Computed values

We ran ωB97M-V//ωB97X-D3(BJ) on gaseous C8H11 (SMILES [CH]1/C=C\CC/C=C\C1) (remark: not checked against measurements) and found that its adiabatic electron affinity (EA_a) is 0.56 eV.
We ran r²SCAN + a Boltzmann size-effect model on MgAl₂ (I4₁/amd, #141) ((111)-oriented single crystal, current in the (111) plane at 90° to [11̄0], completely diffuse boundary scattering at the surfaces) (remark: not checked against measurements; its bulk resistivity comes from a calculation that missed its lab check) and found that its resistivity of a 5 nm wide square wire at 295 K is 24.9 μΩ-cm, its resistivity of a 10 nm wide square wire at 295 K is 15.5 μΩ-cm and its resistivity of a 20 nm wide square wire at 295 K is 10.8 μΩ-cm.
When an In atom (with a share of the trapped electrons; neighbours O at 2.10, 2.14, 2.39 and 2.49 Å; nearest metal Ga at 2.75 Å; 1.9 Å from the defect) at an O vacancy (charge 0; the missing O was bonded to 2 In and 1 Ga; nearest metals Ga at 1.6 Å, In at 1.9 Å, In at 2.4 Å, Ga at 3.0 Å and Ga at 3.4 Å) in amorphous In-Ga oxide (In:Ga = 1:2) is calculated with DFT (r2SCAN) (remark: such values missed their lab check, which had only other elements; a learned potential made the glass), the ¹¹⁵In quadrupole coupling C_Q (eQV_zz/h) is -363 MHz and the electric field gradient asymmetry parameter is 0.71.
When the overall reaction Mo(PF₃)₆(g) + 18 HCOOH(g) → Mo(s) + 18 CO₂(g) + 6 PH₃(g) + 18 HF(g) is calculated with rev-vdW-DF2 (remark: this method missed its lab check, putting depositions too far uphill), the ΔE_el for the reaction is 11.74 eV, the reaction Gibbs energy at 200 °C with all gaseous species at partial pressures of 1 bar is -5.48 eV, the reaction Gibbs energy at 300 °C with all gaseous species at partial pressures of 1 bar is -8.58 eV and the reaction Gibbs energy at 400 °C with all gaseous species at partial pressures of 1 bar is -11.70 eV.
When an O atom (bonded to 1 In, 1 Ga and 1 Zn; 2.42 Å from the defect) at an O vacancy holding two H (charge +2; as one H on metal and a hydroxyl; the missing O was bonded to 2 In, 1 Ga and 1 Zn; nearest metals Zn at 2.0 Å, Ga at 2.1 Å, In at 2.6 Å, In at 2.7 Å and Ga at 3.3 Å) in low-density amorphous InGaZnO₄ (4.75 g/cm³) is calculated with DFT (r2SCAN) (remark: not checked against measurements; a learned potential made the glass; without the cell's charged background, about 0.2 eV higher per unit of positive charge; with the core hole its sign may differ), the initial-state O 1s core-level binding energy shift relative to the O average in the defect-free film is 0.15 eV and the ΔE_B(O 1s, initial state) with respect to the same site in the defect-free cell is -0.06 eV.
When the reaction Si-C + H2 → Si-H + H-C of one molecule with one Si-C bond in amorphous Si₃₆N₂₂C₂₈H₅₄ (SiCN:H, [H] = 39 at.%) (before reaction, with the molecule adjacent to one 1.92 Å bond selected for low transition-state energy, the Si under attack bound to 2 N and 2 C, the leaving C to 1 H and 3 Si at 93°, 102° and 146° from the bond) is calculated with r²SCAN+rVV10 (remark: the glass is a bond-switching model), the Si(attacked)–C(leaving) distance is 1.92 Å, the r(Si_attacked–H_mol) for the molecule's attacking atom is 3.61 Å, the H···H distance (attacking atom of the molecule to transferred atom) is 0.75 Å and the C(leaving)–H(transferred) distance is 3.67 Å.
When an N atom (in F2N; bonded to 2 F, and to C of the surface) of reacted NF3 (split into CH3F2N (with CH3 from the slab, with no bond to the surface) and F (on Si)) on amorphous SiO₂ with a surface Si-CH₃ density of 4.1 nm⁻² (0.69 nm⁻² coverage) is calculated with PBEsol ΔSCF on r²SCAN+rVV10 geometries (remark: not checked against measurements; one small patch, and a learned potential made the glass; other products may be lower), the N 1s binding energy shift relative to N bonded to 3 F in gas-phase NF₃ is -4.35 eV.
We ran ωB97M(2) with measured sublimation enthalpies on the reaction Ru(dmbd)(CO)3(g) + 3 CH3OH(g) → Ru(s) + dmbd(g) + 3/2 CO2(g) + 3 HCHO(g) + 3/2 CH4(g) (dmbd: 2,3-dimethylbutadiene) (remark: the same calculation in ωB97M-V missed its lab check) and found that its heat of reaction at 298 K (ΔH) is 1.34 eV.
We ran r²SCAN with half a core hole on an O atom (neighbours Ga at 1.89 Å (which has 4 O), Zn at 1.97 Å (5 O), Zn at 2.06 Å (4 O), In at 2.63 Å (6 O); 2.02 Å from the defect) at an O vacancy (charge +2; the missing O was bonded to 2 In and 2 Zn; nearest metals Zn at 2.0 Å, In at 2.4 Å, In at 2.4 Å, Zn at 3.0 Å and Ga at 3.4 Å) in amorphous In-Ga-Zn oxide (In:Ga:Zn = 1:1:2) (remark: such values missed their lab check; a learned potential made the glass; includes a lasting rearrangement of the glass) and found that its oxygen K-edge absorption threshold shift ΔE relative to the same atom in the absence of the defect is -0.74 eV and its O K-edge absorption centroid shift relative to the same atom without the defect is -0.22 eV.
When in-plane C_S + V_S pair in a suspended 2H-WS₂ monolayer is calculated with r²SCAN+rVV10 (remark: not checked against measurements), the formation energy when neutral (from graphite and α-S) is 6.95 eV.
When the gas-phase dissociative electron attachment e⁻ + Se(OEt) → Se + OEt⁻ is calculated with PBE0-D3(BJ)//ωB97X-D3(BJ) (remark: not checked against measurements), the thermochemical threshold at 0 K is 0.86 eV.
When P hopping between interstitial positions in β-Si₃N₄ (P6₃/m, #176) (path: the lowest for long-range travel along one line, charge -1) is calculated with DFT (PBEsol) (remark: not checked against measurements), the migration energy is 0.59 eV, the activation volume for migration (positive when the barrier increases with pressure) is -1.8 Å³, the biaxial strain sensitivity of the activation energy for migration, (001) plane, tension positive is 56 meV/%, the smallest signed change in migration barrier per unit tensile strain over all orientations, uniaxial stress along [100] is -54 meV/% and the largest (most positive) strain coefficient of the migration energy among orientations, under uniaxial tension along [100] is 105 meV/%.
We ran ωB97X-D3(BJ) on SiH₃N(CH₃)₂ + SiCl₂ → CH₃N(CH₃)SiH₂SiHCl₂ (insertion, gas phase) and found that its entropy of the singlet transition state relative to the separated reactants at 298 K and 1 bar is -177.3 J/(mol K) and its zero-point vibrational energy contribution to the enthalpy of activation from separated reactants along the singlet path is 3.2 kJ mol⁻¹.
When D022 TaPd3 (I4/mmm) (r2SCAN structure) is calculated with PBEsol + Boltzmann transport with a constant relaxation time (remark: the same calculation in r2SCAN missed its lab check on Hall coefficients for a constant mean free path), the low-field Hall coefficient R_0 for H ∥ a at T = 295 K is 2.34 ×10⁻¹⁰ m³/C, the low-field ordinary R_H (295 K, H ∥ c) is 4.15 ×10⁻¹⁰ m³/C and the ordinary Hall coefficient R_0 in the weak-field limit at 295 K, averaged over directions (negative for electron-like carriers) is 2.94 ×10⁻¹⁰ m³/C.
When interstitial C in γ-InSe (R3m) (with the pure elements as reservoirs) is calculated with hybrid DFT (HSE06) (remark: a lower state may be missing; not checked against measurements), the energy of defect formation with the Fermi level at the gap centre is 4.87 eV, the energetically most favorable charge state, Fermi level halfway between VBM and CBM is 0.00 e and the formation energy (charge 0, Fermi level at VBM) is 4.87 eV.
We ran rev-vdW-DF2 on r²SCAN+rVV10 geometries on one HCl molecule in a-SiO₂ with OH:Si = 1:6 (Si₃₆O₇₅H₆ cell) (remark: not checked against measurements; the glass is a bond-switching model) and found that its binding energy at the deepest site in the host (free gas as zero, negative if bound, median across 5 cells) is -0.40 eV.
We ran HSE06-D3(BJ)//r²SCAN+rVV10 on the reaction O-[C4H12NSi]* + HfCl4 → O-HfCl3* + [C4H12NSi]Cl at a full inhibitor layer of bis(dimethylamino)dimethylsilane (bound by SiMe2(NMe2)2 + H* → SiC4H12N* + C2H7N; 1.7 per nm²) on amorphous HfO2 with 6.7 OH per nm² (1.19 nm² cell) (remark: not checked against measurements; one patch of a glass that a learned potential made) and found that its reaction energy to the adsorbed products, relative to the separated reactants is -0.44 eV and its overall reaction energy, separated reactants to separated products is 0.16 eV.
When the RhCl(PF₃)₂···HI precursor complex on the gas-phase oxidative-addition pathway to RhHClI(PF₃)₂ (spin singlet) is calculated with PBE0-D3(BJ)//ωB97X-D3(BJ) (remark: not checked against measurements), the relative enthalpy at 298 K (vs. separated reactants) is -80.5 kJ mol⁻¹.
We ran DD-r²SCAN on Si replacing Al in θ-Al₂O₃ (C2/m, #12) (minimum-energy configuration at every charge state) (remark: not checked against measurements) and found that its lowest eigenvalue of the elastic dipole tensor in charge state -1, with the Fermi level at the VBM (positive for lattice expansion) is -3.8 eV, its median eigenvalue of P_ij for q = -1 and E_F = E_v (positive = lattice expansion) is 5.6 eV and its largest elastic dipole eigenvalue at charge -1, Fermi energy at the valence-band maximum (positive if the lattice expands) is 11.9 eV.
When the gas-phase dissociative electron attachment e⁻ + TaCl4(NEtMe) → TaCl4⁻ + NEtMe is calculated with r²SCAN-D4//ωB97X-D3(BJ) (remark: not checked against measurements; a ground state's spin is unsure), the thermochemical threshold at 0 K is 1.45 eV.
We ran r²SCAN + T-matrix and Boltzmann transport on a substitutional Se dopant in diamond cubic Si (+1 charge state with 1 unpaired e⁻, excluding scattering by free carriers) (remark: this method missed its lab check on dopants that give free carriers; leaves out scattering by the defect's spin or reorientation; rough, as it's largely extrapolated to long waves) and found that its phononic thermal conductivity at 300 K with 1 × 10²¹ defects per cubic centimetre is 25.8 W/m·K.
We ran LDA + Landauer transport on the fcc Cu(001) / Ru-terminated CsCl-type RuAl(001) junction (stack order bottom → top, 13:10 coincidence-lattice match, strained by at most 1.7%, twist angle 15° between consecutive crystals' close-packed rows) (remark: the same calculation in r2SCAN missed its lab check on sharp joins of pure metals; an idealized interface; its magnetic state is unsure; a layer is distorted or partly rebuilt; a lower structure may exist) and found that its RA_↑ is 2.13 fΩ m² and its RA_↓ is 2.13 fΩ m².
When an N atom (in C8H24N4Ta; bonded to 2 C and Ta, and to Ti of the surface; one of 2 alike) of reacted Ta(NMe2)5 (split into C8H24N4Ta (on Si and Ti) and C2H6N (on Ti)) on clean C54-TiSi₂(001) slab (0.64 nm⁻² coverage) is calculated with PBEsol ΔSCF on r²SCAN+rVV10 geometries (remark: its lab check passed, but had no case like this; the thin slab distorts; the surface is metastable, as it has a lower form; other products may be lower), the N 1s XPS peak position on a Fermi-referenced binding-energy scale calibrated with one measured line is 398.42 eV.
When the protolytic elimination of HCl from ZnCl₂ + H₂O₂ to form Zn(OOH)Cl in the gas phase is calculated with PW6B95-D3(BJ)//ωB97X-D3(BJ), the heat of reaction ΔH at 298 K is 91.4 kJ mol⁻¹.
We ran scalar-relativistic r²SCAN on a single gas-phase pair of neutral C and Cd atoms (lowest-energy spin-unrestricted solution found) and found that its spin-squared expectation value ⟨S²⟩ at 0.15 Å is 2.01, its spin-squared expectation value ⟨S²⟩ at 0.2 Å is 2.01, its spin-squared expectation value ⟨S²⟩ at 0.25 Å is 2.01, its spin-squared expectation value ⟨S²⟩ at 0.3 Å is 2.01, its spin-squared expectation value ⟨S²⟩ at 0.35 Å is 2.01 and its spin-squared expectation value ⟨S²⟩ at 0.4 Å is 2.01.
We ran PBEsol (partly with r²SCAN force constants) + T-matrix and Boltzmann transport on V_N in wurtzite AlN (P6₃mc, #186) (1×10²⁰ cm⁻³ of defects in the +3 charge state, neglecting phonon-carrier scattering) (remark: the same calculation in r2SCAN missed its lab check on dopants that give free carriers; the defect's scattering is probably a little low; a lower structure may have been missed; this charge state may not be the stable one) and found that its average phonon-defect scattering rate at 2 THz is 1.5 ns⁻¹, its average phonon-defect scattering rate at 3 THz is 8.7 ns⁻¹, its average phonon-defect scattering rate at 4 THz is 34 ns⁻¹, its average phonon-defect scattering rate at 6 THz is 270 ns⁻¹, its average phonon-defect scattering rate at 8 THz is 180 ns⁻¹ and its average phonon-defect scattering rate at 12 THz is 120 ns⁻¹.
We ran LAK on r²SCAN geometries on an In atom (bonded to 5 O; 3.10 Å from the defect) at interstitial H (charge -1; as H on metal; nearest metals Zn at 1.8 Å, In at 1.9 Å, Zn at 2.0 Å, Zn at 3.0 Å and In at 3.1 Å) in amorphous In-Zn oxide (In:Zn = 1:1) (remark: such values missed their lab check, which had only other elements; a learned potential made the glass; it may ionize in a larger cell; usually not the lowest form at this charge; the sign means little, as η is near 1) and found that its ¹¹⁵In quadrupole coupling C_Q (eQV_zz/h) is -179 MHz.
When the cleavage by aqueous H₃PO₄ of the Hf–N bond in a Hf(OH)₃-NHHf(OH)₃ cluster modeling the oxidized surface of hafnium nitride (3 additional explicit H₂O, etchant at 1 mol L⁻¹, path starting with binding of the new group at the metal center) is calculated with ωB97M-V/SMD//B3LYP-D4 (remark: this method missed its lab check; includes the metal's uptake of water; the metal may hold too few waters; forms with a further bridge, which can be much lower, were left out), the Gibbs free energy of the reactant complex relative to the separated reactants at 25 °C is -138.2 kJ mol⁻¹, the ΔG_TS1 relative to the sum of the isolated reactants (Hf–O bond making, T = 25 °C) is -125.6 kJ mol⁻¹, the free energy at 25 °C of the intermediate with the bond unbroken and a new non-aqua ligand on the metal centre, relative to the isolated reactants is -203.6 kJ mol⁻¹ and the ΔG_PC relative to isolated reactants (T = 25 °C) is -253.9 kJ mol⁻¹.
We ran DFT (r2SCAN) on H_i close to the Si(001)–HfO₂ boundary (7.9 Å into the Si from interface 2, the lower (001) face of Si against HfO2, bonded to 2 Si at charge +1, bonded to 1 Si at charge -1, Fermi level at the VBM of Si, against H2 molecules) (remark: one site in one model; not checked against measurements) and found that its formation energy of the defect with charge q = 0 is 1.62 eV and its formation energy of the defect with charge q = -1 is 2.19 eV.
We ran CCSD(T)//ωB97X-D3(BJ) on the reaction Sn(SH)₄(g) → Sn(SH)₃(g) + SH(g) (remark: not checked against measurements) and found that its ΔE_diss(0 K) is 2.91 eV.
When BaPtSb (P6̄m2, #187) (cell and coordinates from the r²SCAN meta-GGA) is calculated with r²SCAN + Boltzmann transport with a constant mean free path (remark: this method missed its lab check; without dispersion, so weakly bound layers or chains may lie too far apart; so anisotropic that a polycrystal's value can lie far from the mean), the low-field Hall coefficient R_0 for H ∥ a at T = 295 K is 7.32 ×10⁻¹⁰ m³/C, the low-field ordinary R_H (295 K, H ∥ c) is 5.65 ×10⁻¹⁰ m³/C and the ordinary Hall coefficient R_0 in the weak-field limit at 295 K, averaged over directions (negative for electron-like carriers) is 6.76 ×10⁻¹⁰ m³/C.
When the tetragonal (P42/nmc) phase of HfO₂ doped with Eu on 6.25% of cation sites, with 1.56% of the O sites vacant for charge compensation (fully relaxed, single Hf₃₀Eu₂O₆₃ SQS) is calculated with DFT (r2SCAN) (remark: not checked against measurements; the tetragonal cell is distorted, and is tetragonal only on average; the cell is held, and may deform if free), the mean electronic dielectric constant is 4.67.